Calculated properties

the rocksalt tantalum carbide(100) surface (slab: large) was studied in RPBE, where its adsorption energy of CO by RPBE equals -0.586 eV.
Within RPBE, the (103) surface of Ta2Ru (I4/mmm) (slab: large) is found to have an adsorption energy of CO by RPBE of -1.979 eV.
Ta4NbRh intermetallic (Cmmm) was studied in RPBE, where its adsorption energy of CO by RPBE equals -2.225 eV.
Within RPBE, the (31-1) face of tantalum molybdenum carbide Ta2Mo2C3 (C2/m) is found to have an adsorption energy of CO by RPBE of -1.306 eV.
The (0001) face of TiRhZn intermetallic (P-3m1) was studied in RPBE, where its adsorption energy of CO by RPBE equals -1.094 eV.
Within RPBE, the (20-25) face of lanthanum platinum silicide La2Pt3Si (R-3m) (slab: large) is found to have an adsorption energy of CO by RPBE of -1.701 eV.
the NiGeSb(100) surface (P2_1/c) was studied in RPBE, where its adsorption energy of CO by RPBE equals -0.81 eV, its adsorption energy of COOH by RPBE equals 0.02 eV and its adsorption energy of CO less that of COOH by RPBE equals -0.83 eV.
The (10-10) surface of Nb3Te4 (P63/m) (slab: large) was studied in RPBE, where its adsorption energy of CO by RPBE equals -1.96 eV.
Within RPBE, the (001) surface of Bi5S7 (C2/m) (remark: relaxed again to a c axis 9% longer than its try's) is found to have an adsorption energy of CO by RPBE of -0.05 eV.
Within RPBE, the (11-21) surface of Pd2Au3In3 (P-62m) (remark: relaxed again to a volume 9% larger than its try's) is found to have an adsorption energy of CO by RPBE of -0.69 eV, an adsorption energy of COOH by RPBE of 0.02 eV and an adsorption energy of CO less that of COOH by RPBE of -0.71 eV.
Within RPBE, the (001) face of scandium bismuth selenide Sc5Bi4Se (I4/m) is found to have an adsorption energy of CO by RPBE of -0.68 eV.
Within RPBE, the (0001) surface of Bi2InS4 (R-3m) is found to have an adsorption energy of CO by RPBE of -0.01 eV, an adsorption energy of COOH by RPBE of 0.28 eV and an adsorption energy of CO less that of COOH by RPBE of -0.29 eV.
The (010) surface of WIr2 (Pnma) was studied in RPBE, where its adsorption energy of CO by RPBE equals -1.839 eV.
The (102) face of zirconium platinum antimonide Zr3Pt4Sb4 (I-42m) (slab: large) was studied in RPBE, where its adsorption energy of CO by RPBE equals -1.215 eV.
The (001) face of zirconium molybdenum nitride ZrMoN (P4/nmm) was studied in RPBE, where its adsorption energy of CO by RPBE equals -0.523 eV.
Within RPBE, the CuSnAsTe(0001) surface (R3m) (remark: relaxed again to a volume 9% larger than its try's) is found to have an adsorption energy of CO by RPBE of -0.50 eV, an adsorption energy of COOH by RPBE of 0.33 eV and an adsorption energy of CO less that of COOH by RPBE of -0.83 eV.
Within RPBE, the (001) surface of GdRu2Si2 (I4/mmm) (slab: large) is found to have an adsorption energy of CO by RPBE of -0.71 eV.
The (10-10) face of CoAuSn2 intermetallic (P-3m1) was studied in RPBE, where its adsorption energy of CO by RPBE equals -1.15 eV, its adsorption energy of COOH by RPBE equals -0.14 eV and its adsorption energy of CO less that of COOH by RPBE equals -1.00 eV.
Within RPBE, the (001) face of calcium platinum arsenide CaPt3As (P4/nmm) is found to have an adsorption energy of CO by RPBE of -1.83 eV.
Within RPBE, the (001) face of Sc2Mo intermetallic (P4/nmm) is found to have an adsorption energy of CO by RPBE of -3.28 eV.
The (001) surface of MgRuGa (I4mm) was studied in RPBE, where its adsorption energy of CO by RPBE equals -1.15 eV.
the InSb2Se4(0001) surface (R-3m) was studied in RPBE, where its adsorption energy of CO by RPBE equals -0.01 eV.
Within RPBE, the Sb16Te3(0001) surface (R-3m) is found to have an adsorption energy of CO by RPBE of -0.01 eV.
Within RPBE, the CuSiPSe(11-20) surface (R3m) is found to have an adsorption energy of CO by RPBE of -0.37 eV, an adsorption energy of COOH by RPBE of -0.43 eV and an adsorption energy of CO less that of COOH by RPBE of 0.06 eV.
Within RPBE, the strontium platinum silicide SrPt5Si2 (Immm) is found to have an adsorption energy of CO by RPBE of -1.599 eV.
Within RPBE, the TlSe-type InGaTe2(110) surface (remark: relaxed again to a volume 13% larger than its try's) is found to have an adsorption energy of CO by RPBE of -0.02 eV, an adsorption energy of COOH by RPBE of 0.69 eV and an adsorption energy of CO less that of COOH by RPBE of -0.71 eV.
Within RPBE, TiTa6W5 intermetallic (Immm) (remark: −2.36 eV and −2.45 eV on other faces) is found to have an adsorption energy of CO by RPBE of -2.62 eV.
the Nb2Ni3Si Laves phase(11-22) surface was studied in RPBE, where its adsorption energy of CO by RPBE equals -1.88 eV.
The (10-10) face of Zr5InPb3 intermetallic (P6_3/mcm) was studied in RPBE, where its adsorption energy of CO by RPBE equals -2.359 eV.
The (100) face of gallium selenide Ga3Se4 (P-43m) was studied in RPBE (remark: relaxed again to a volume 11% larger than its try's), where its adsorption energy of CO by RPBE equals -0.05 eV, its adsorption energy of COOH by RPBE equals 0.49 eV and its adsorption energy of CO less that of COOH by RPBE equals -0.53 eV.
The (010) face of nickel bismuth sulfide Ni2BiS (Pmma) was studied in RPBE, where its adsorption energy of CO by RPBE equals -1.23 eV.
The (11-21) face of LaRhIn intermetallic (P-62m) was studied in RPBE, where its adsorption energy of CO by RPBE equals -1.495 eV.